{"formula": "Y2CuNi3Ge4", "sg": "P-4m2, #115", "xc": "SOGGA11", "near-Fermi-level density of states (DOS, window half-width ≈ 0.4 eV) [states/eV per atom]": 0.458}
{"formula": "ZrTa2SiC4", "sg": "P3m1, #156", "case": "Y at the Zr position (Y_Zr), 1 in 4", "xc": "r2SCAN", "near-Fermi-level density of states (DOS, window half-width ≈ 0.4 eV) [states/eV per atom]": 0.400}
{"formula": "VMoGe4", "sg": "Cmme, #67", "xc": "LDA", "near-Fermi-level density of states (DOS, window half-width ≈ 0.4 eV) [states/eV per atom]": 0.358}
{"formula": "Pd5AuIn2", "sg": "I4/mmm, #139", "case": "neutral Pd vacancy (V_Pd) (next to 2 Au, 4 In and 6 Pd), 32-atom cell", "xc": "vdW-DF2", "near-Fermi-level density of states (DOS, window half-width ≈ 0.4 eV) [states/eV per atom]": 0.420}
{"formula": "Hf2Zr3TiFeSe2", "sg": "Cm, #8", "xc": "PBEsol", "near-Fermi-level density of states (DOS, window half-width ≈ 0.4 eV) [states/eV per atom]": 0.774, "mixing enthalpy with respect to P31m Hf3Zr3FeSe2 and P31m Zr3Ti3FeSe2 [meV/atom]": 22.52}
{"formula": "double hexagonal close-packed FeH", "case": "Co at the Fe position (Co_Fe) (site 1 of 2), 25% Co", "xc": "LDA", "near-Fermi-level density of states (DOS, window half-width ≈ 0.4 eV) [states/eV per atom]": 0.599, "degree of spin polarisation around EF [%]": -35.22, "total magnetization of the cell [μ_B]": 7.221, "maximum spin magnetic moment on a single atom [μ_B]": 2.183}
{"formula": "TiPd3", "sg": "I4/mmm, #139", "case": "neutral Pd vacancy (V_Pd) (site 1 of 2), 32-atom cell", "xc": "r2SCAN", "near-Fermi-level density of states (DOS, window half-width ≈ 0.4 eV) [states/eV per atom]": 0.584}
{"formula": "HfZrO", "sg": "P2/m", "xc": "SCAN+rVV10", "near-Fermi-level density of states (DOS, window half-width ≈ 0.4 eV) [states/eV per atom]": 0.403}
{"formula": "La2Ag3Zn4In", "sg": "P-4m2", "case": "neutral La-on-Zn antisite (site 1 of 3), 30-atom cell", "xc": "optPBE-vdW", "near-Fermi-level density of states (DOS, window half-width ≈ 0.4 eV) [states/eV per atom]": 0.691}
{"formula": "Ta2Pd3", "sg": "I4/mmm, #139", "case": "Nb at the Ta position (Nb_Ta), 1 in 10", "xc": "PBEsol", "near-Fermi-level density of states (DOS, window half-width ≈ 0.4 eV) [states/eV per atom]": 0.682}
{"formula": "YZr2Zn", "sg": "P4mm", "case": "neutral Zn vacancy, 32-atom cell", "xc": "HSE06", "near-Fermi-level density of states (DOS, window half-width ≈ 0.4 eV) [states/eV per atom]": 0.814}
{"formula": "VPdTe4", "case": "sheet", "xc": "PBEsol", "near-Fermi-level density of states (DOS, window half-width ≈ 0.4 eV) [states/eV per atom]": 0.666, "degree of spin polarisation around EF [%]": 15.77, "maximum spin magnetic moment on a single atom [μ_B]": 0.503}
{"formula": "V3W4C2N5", "sg": "P3m1, #156", "xc": "r2SCAN", "near-Fermi-level density of states (DOS, window half-width ≈ 0.4 eV) [states/eV per atom]": 0.301}
{"formula": "Y5InSe4", "sg": "I4/m, #87", "xc": "HSE06", "near-Fermi-level density of states (DOS, window half-width ≈ 0.4 eV) [states/eV per atom]": 0.299}
{"formula": "Sc14HfTi", "sg": "Amm2", "case": "neutral C interstitial, 32-atom cell", "xc": "r2SCAN+SOC", "near-Fermi-level density of states (DOS, window half-width ≈ 0.4 eV) [states/eV per atom]": 1.498}
{"formula": "V5Ga2Si", "sg": "Fmmm, #69", "xc": "r2SCAN+SOC", "near-Fermi-level density of states (DOS, window half-width ≈ 0.4 eV) [states/eV per atom]": 0.554}
{"formula": "Ti2ZnN MAX phase", "case": "Hf at the Ti position (Hf_Ti), 1 in 16", "xc": "LDA", "near-Fermi-level density of states (DOS, window half-width ≈ 0.4 eV) [states/eV per atom]": 0.555}
{"formula": "Rh3In3Ga", "sg": "R-3m, #166", "case": "Ag at the In position (Ag_In), 16.7% Ag", "xc": "PBEsol", "near-Fermi-level density of states (DOS, window half-width ≈ 0.4 eV) [states/eV per atom]": 0.462}
{"formula": "Pt3Si", "sg": "C2/m, #12", "case": "Ir at the Pt position (Ir_Pt) (site 2 of 3), 1 in 24", "xc": "HSE06", "near-Fermi-level density of states (DOS, window half-width ≈ 0.4 eV) [states/eV per atom]": 0.258}
{"formula": "La2MnPt3As4", "sg": "P-4m2", "xc": "PBEsol", "remark": "not the ground state", "near-Fermi-level density of states (DOS, window half-width ≈ 0.4 eV) [states/eV per atom]": 0.507, "degree of spin polarisation around EF [%]": -32.91, "maximum spin magnetic moment on a single atom [μ_B]": 3.371}
{"formula": "CaPdRuGe2", "sg": "I-4m2, #119", "case": "neutral Ca vacancy (V_Ca), 25-atom cell", "xc": "r2SCAN+SOC", "near-Fermi-level density of states (DOS, window half-width ≈ 0.4 eV) [states/eV per atom]": 0.402}
{"formula": "Ta2Nb2V3C7", "sg": "R-3m, #166", "case": "Si at the C position (Si_C) (next to 6 V), 4.76% Si", "xc": "HSE03", "near-Fermi-level density of states (DOS, window half-width ≈ 0.4 eV) [states/eV per atom]": 0.386}
{"formula": "TiNb3CN3", "sg": "Pm-3m", "xc": "r2SCAN+SOC", "near-Fermi-level density of states (DOS, window half-width ≈ 0.4 eV) [states/eV per atom]": 0.452}
{"formula": "La2AuGe", "sg": "P21/m, #11", "xc": "HISS", "near-Fermi-level density of states (DOS, window half-width ≈ 0.4 eV) [states/eV per atom]": 0.746}
{"formula": "Ca6Au5Cu", "sg": "C2/m, #12", "case": "neutral Cu-on-Ca antisite (Cu_Ca) (next to 6 Au and 2 Cu), 36-atom cell", "xc": "PBEsol", "near-Fermi-level density of states (DOS, window half-width ≈ 0.4 eV) [states/eV per atom]": 0.587}
{"formula": "ordered TiPtS1.5Se2.5", "sg": "Pm, #6", "xc": "rVV10", "near-Fermi-level density of states (DOS, window half-width ≈ 0.4 eV) [states/eV per atom]": 0.308}
{"formula": "Sr2NiPt5Ga8", "sg": "Cm, #8", "case": "middle pair", "xc": "rev-vdW-DF2", "near-Fermi-level density of states (DOS, window half-width ≈ 0.4 eV) [states/eV per atom]": 0.445}
{"formula": "parkerite-type Ni3Bi2Se2", "case": "Pt at the Ni position (Pt_Ni) (site 1 of 3), 1 in 12", "xc": "HSE06", "near-Fermi-level density of states (DOS, window half-width ≈ 0.4 eV) [states/eV per atom]": 0.232}
{"formula": "ordered Sr1.5Ca0.5ScAg4Ge3", "sg": "Fmm2, #42", "xc": "PBEsol", "near-Fermi-level density of states (DOS, window half-width ≈ 0.4 eV) [states/eV per atom]": 0.456, "mixing enthalpy with respect to P-4m2 Ca2ScAg4Ge3 and P-4m2 Sr2ScAg4Ge3 [meV/atom]": 1.840}
{"formula": "Pd5CuSn2", "sg": "Pbam, #55", "xc": "HSE06", "near-Fermi-level density of states (DOS, window half-width ≈ 0.4 eV) [states/eV per atom]": 0.307}
{"formula": "Co2Pt3Ni4", "sg": "C2/m, #12", "xc": "LDA", "near-Fermi-level density of states (DOS, window half-width ≈ 0.4 eV) [states/eV per atom]": 1.364, "degree of spin polarisation around EF [%]": -46.70, "maximum spin magnetic moment on a single atom [μ_B]": 1.770}
{"formula": "Cu2InMnSe4", "sg": "I-42m, #121", "case": "Co at the Mn position (Co_Mn), 1 in 4", "xc": "LDA", "near-Fermi-level density of states (DOS, window half-width ≈ 0.4 eV) [states/eV per atom]": 0.438, "degree of spin polarisation around EF [%]": 33.82, "total magnetization of the cell [μ_B]": 14.85, "maximum spin magnetic moment on a single atom [μ_B]": 4.189}